{"formula": "tetragonal Ta2TiSi2", "sg": "P4/mbm, No. 127", "case": "(100) surface plane, 6.6 Å thick film", "xc": "PBEsol+DMFT", "maximum long-time d-shell magnetic moment in the paramagnetic phase [Bohr magnetons]": 0.227, "instantaneous d-shell moment (maximum over sites) [Bohr magnetons]": 1.621, "quasi-particle mass in units of the bare band mass": 1.072}
{"formula": "triclinic Ag4Au7Pd", "sg": "P-1, No. 2", "case": "neutral antisite Pd on the Ag sublattice (next to 3 Ag, 8 Au and 1 Pd), 24-atom simulation cell, with respect to the elemental phases", "xc": "r2SCAN+D3(BJ)-ATM", "remark": "doubtful: it includes the strain energy of another functional's geometry", "formation energy [eV]": -0.1}
{"formula": "monoclinic Ni3Te2Se4", "sg": "C2/m, No. 12", "case": "(110) surface plane, 14.4 Å thick film", "xc": "HSEsol", "remark": "doubtful: it includes the strain energy of another functional's geometry", "E_surf [J/m^2]": 0.8}
{"formula": "Ta2W", "sg": "I4/mmm", "case": "(001) surface, 4.9 Å film", "xc": "WC", "remark": "doubtful", "DOS near EF (about ±0.2 eV) [states/eV per atom]": 0.750}
{"formula": "tetragonal Pt5Ni3Si4", "sg": "I-42m, No. 121", "xc": "DFT-r2SCAN", "transverse elastic wave velocity in the polycrystal [km/s]": 1.992, "θD from elastic constants [K]": 276.5}
{"formula": "CsZn4P2As", "sg": "P4/mmm", "case": "neutral As vacancy, 32-atom cell, from the pure elements", "xc": "DFT (LDA)", "remark": "doubtful: it includes the strain energy of another functional's geometry", "formation energy [eV]": 1.8}
{"formula": "trigonal RbCsTeF6", "sg": "P3, No. 143", "case": "neutral Li interstitial defect, 27-atom simulation cell, with respect to the elemental phases", "xc": "SevenNet-0 (machine-learned potential)", "formation energy [eV]": -2.5}
{"formula": "orthorhombic Al6Rh4CoPt", "sg": "Amm2, No. 38", "xc": "PET-OMat-S (machine-learned potential)", "E_form [eV per atom]": -1.0}